Computed values

| formula | space group | experimental value | functional | result |
|---|---|---|---|---|
| RbY18Au38 | P4/mmm, tetragonal | - | DFT (r2SCAN) | crystal density 12.38 g/cm^3; energy above the convex hull of competing phases 30 meV atom⁻¹; energy of cohesion 4.45 eV atom⁻¹; density of states at the Fermi level 0.38 per eV per atom |
| BaIr4Al4 | I4/mmm, tetragonal | - | r2SCAN+rVV10 | crystal density 10.91 g/cm^3; energy of cohesion 6.16 eV atom⁻¹; density of states at the Fermi level 0.26 per eV per atom |
| Ni3Pd2 | R-3m, rhombohedral | - | DFT (r2SCAN) | crystal density 10.22 g/cm^3; energy above the convex hull of competing phases 77 meV atom⁻¹; energy of cohesion 4.37 eV atom⁻¹; density of states at the Fermi level 0.77 per eV per atom |
| V4O9 | C2/m, monoclinic | V4O9 (orthorhombic, Pnma): density 3.77 g/cm³ (X-ray density) | r2SCAN+U+rVV10 | crystal density 3.74 g/cm^3; energy above the convex hull of competing phases 46 meV atom⁻¹; density of states at the Fermi level 0.20 per eV per atom |
| CoSi3P4 | I-42m | - | DFT (r2SCAN) | crystal density 3.20 g/cm^3; energy above the convex hull of competing phases 120 meV atom⁻¹; energy of cohesion 4.23 eV atom⁻¹; density of states at the Fermi level 0.26 per eV per atom |
| CuVO4 | P-1, triclinic | - | r2SCAN+U | crystal density 4.84 g/cm^3; energy above the convex hull of competing phases 99 meV atom⁻¹ |
| HgIn2SnP4 | I-42m, tetragonal | - | r2SCAN+rVV10 | crystal density 5.52 g/cm^3; energy above the convex hull of competing phases 22 meV atom⁻¹; energy of cohesion 3.13 eV atom⁻¹ |
| Lu2NiGe6 | C2/m, monoclinic | - | BEEF-vdW | crystal density 8.23 g/cm^3; energy above the convex hull of competing phases -8 meV atom⁻¹; density of states at the Fermi level 0.26 per eV per atom |
| Zn2Mn3O8 | R-3m, rhombohedral | Zn2Mn3O8 (ordered spinel): density 5.06 g/cm³ (X-ray density) | r2SCAN+U | crystal density 5.20 g/cm^3; energy above the convex hull of competing phases 85 meV atom⁻¹ |
| Mg3Mo7O24 | R3, rhombohedral | - | r2SCAN+U | crystal density 3.03 g/cm^3; energy above the convex hull of competing phases 38 meV atom⁻¹ |
| CuNi12O6(OH)10F4 | C2/m, monoclinic | - | r2SCAN+U | crystal density 4.99 g/cm^3; energy above the convex hull of competing phases 36 meV atom⁻¹; density of states at the Fermi level 0.08 per eV per atom |
| SmNi3Ge3 | I4/mmm, tetragonal | - | DFT (r2SCAN) | crystal density 8.56 g/cm^3; energy above the convex hull of competing phases 55 meV atom⁻¹; density of states at the Fermi level 0.47 per eV per atom |
| Ni4Ga3Al | Im-3m | - | DFT (r2SCAN) | crystal density 8.24 g/cm^3; energy above the convex hull of competing phases 31 meV atom⁻¹; energy of cohesion 4.28 eV atom⁻¹; density of states at the Fermi level 0.41 per eV per atom |
| Ag2Hg2SiSe3S2 | P1, triclinic | - | DFT (LDA) | crystal density 6.70 g/cm^3; energy above the convex hull of competing phases 32 meV atom⁻¹ |
| ReIrSi2 | P21 | - | DFT (r2SCAN) | crystal density 13.18 g/cm^3; energy above the convex hull of competing phases 105 meV atom⁻¹; energy of cohesion 6.43 eV atom⁻¹; density of states at the Fermi level 0.09 per eV per atom |
| Li5Mo7N12 | C2/m, monoclinic | - | DFT (r2SCAN) | crystal density 6.38 g/cm^3; energy above the convex hull of competing phases 35 meV atom⁻¹; density of states at the Fermi level 0.30 per eV per atom |
| MnRuTe | F-43m | - | DFT (r2SCAN) | crystal density 8.36 g/cm^3; energy above the convex hull of competing phases 247 meV atom⁻¹; energy of cohesion 4.09 eV atom⁻¹; density of states at the Fermi level 0.46 per eV per atom |
| Sn6SiO8 | F-43m, cubic | - | DFT (r2SCAN) | crystal density 5.19 g/cm^3; energy above the convex hull of competing phases 54 meV atom⁻¹; energy of cohesion 4.80 eV atom⁻¹ |
| Be2HfZrTe2 | Amm2 | - | r2SCAN+rVV10 | crystal density 7.43 g/cm^3; energy above the convex hull of competing phases 13 meV atom⁻¹; energy of cohesion 4.95 eV atom⁻¹; density of states at the Fermi level 0.21 per eV per atom |
| Ge29Se27 | Cm | - | r2SCAN+D4 | crystal density 4.47 g/cm^3; energy above the convex hull of competing phases 66 meV atom⁻¹; density of states at the Fermi level 0.05 per eV per atom |
| Sc3Ti2B4N3 | P63mc, hexagonal | - | DFT (r2SCAN) | crystal density 4.40 g/cm^3; energy above the convex hull of competing phases 85 meV atom⁻¹; energy of cohesion 6.61 eV atom⁻¹; density of states at the Fermi level 0.17 per eV per atom |
| Hf5Pd3 | P4/mmm, tetragonal | - | DFT (r2SCAN) | crystal density 13.18 g/cm^3; energy above the convex hull of competing phases 30 meV atom⁻¹; energy of cohesion 6.04 eV atom⁻¹; density of states at the Fermi level 0.73 per eV per atom |
| GeS2 | P-3 | GeS2 (orthorhombic, Fdd2): density 2.94 g/cm³ (287 K) | r2SCAN+D4 | crystal density 3.68 g/cm^3; energy above the convex hull of competing phases 130 meV atom⁻¹ |
| Ca4AlSi3 | Imm2 | - | DFT (PBEsol) | crystal density 2.33 g/cm^3; energy above the convex hull of competing phases 22 meV atom⁻¹; density of states at the Fermi level 0.39 per eV per atom |